Calculated properties

* gas-phase dissociation AlMe(SiMe3)⁻ → AlMe + SiMe3⁻: ωB97M-V//ωB97X-D3(BJ) (remark: not checked against measurements) 0 K dissociation energy 1.50 eV
* α-cristobalite SiO2(101) with 4.9 single silanols per nm², N atom (in C9H17N2Zr; bonded to 2 C and Zr; accepting an H bond from O; one of 2 alike) of the adsorbed product of the step O-H* + ZrCp(NMe2)3 → O-Zr(C5H5)(NMe2)2* + HNMe2, coverage 0.61 per nm²: PBEsol ΔSCF on r2SCAN+rVV10 geometries (remark: its lab check passed, but had no case like this; the product may have lower forms) BE(N 1s) relative to E_vac of the surface prior to adsorption (single-line experimental calibration) 403.64 eV
* an isolated pair of neutral Be and Se atoms, lowest electronic state found, head-on collision, by centre-of-mass energy: scalar-relativistic ωB97M-V (remark: not checked against measurements) minimum approach distance at an energy of 1 eV 1.437 Å, minimum approach distance at an energy of 3 eV 1.367 Å, minimum approach distance at an energy of 10 eV 1.214 Å, minimum approach distance at an energy of 30 eV 0.995 Å, minimum approach distance at an energy of 100 eV 0.716 Å, minimum approach distance at an energy of 300 eV 0.511 Å
* amorphous Ga2O3, O atom (bonded to 3 Ga; 3.31 Å from the defect) at an O vacancy holding one H (charge +1; as H on metal; the missing O was bonded to 3 Ga; nearest metals Ga at 1.8 Å, Ga at 1.9 Å, Ga at 2.4 Å, Ga at 3.3 Å and Ga at 3.6 Å): HSE06 on r2SCAN geometries (remark: such values missed their lab check; a learned potential made the glass) ¹⁷O quadrupole coupling constant (C_Q) 5.92 MHz